Calculated properties

optB86b-vdW predicts that AgLa2Si (Fm-3m) has a lowest optical phonon at the zone centre (negative if imaginary) of 79.37 cm⁻¹.
PET-OMat-S (machine-learned potential) predicts that FeLa2Ba (R-3m) has a lowest optical phonon at the zone centre (negative if imaginary) of -53.04 cm⁻¹.
SevenNet-0 (machine-learned potential) gives ordered MgS0.25Se0.25Te0.5 (C2/m) a lowest optical phonon at the zone centre (negative if imaginary) of 55.94 cm⁻¹.
PBEsol gives AlMnRuZr (F-43m) a lowest optical phonon at the zone centre (negative if imaginary) of 191.7 cm⁻¹.
SevenNet-0 (machine-learned potential) predicts that RbLiCdSe2 (I-4m2) has a lowest optical phonon at the zone centre (negative if imaginary) of 34.19 cm⁻¹.
PBEsol predicts that ScTaZn4 (P63mc) has a lowest optical phonon at the zone centre (negative if imaginary) of 49.65 cm⁻¹.
PET-OMat-S (machine-learned potential) gives CuCo2Zn2O5 (Amm2) a lowest optical phonon at the zone centre (negative if imaginary) of -265.5 cm⁻¹.
Stillinger-Weber (force field) predicts that Hg6S5Te (C2) has a lowest optical phonon at the zone centre (negative if imaginary) of 56.56 cm⁻¹.
PET-OMat-S (machine-learned potential) predicts that PtCoFe10 (P-1) has a lowest optical phonon at the zone centre (negative if imaginary) of 120.0 cm⁻¹.
SevenNet-0 (machine-learned potential) gives Pb5GaMn6Zr (P-6m2) (remark: not the ground state) a lowest optical phonon at the zone centre (negative if imaginary) of 25.61 cm⁻¹.
PET-OMAD-S (machine-learned potential) predicts that Zn3BeTe3S (R3m) has a lowest optical phonon at the zone centre (negative if imaginary) of 55.93 cm⁻¹.
PBEsol gives RhIrMnHf (F-43m) a lowest optical phonon at the zone centre (negative if imaginary) of 153.6 cm⁻¹.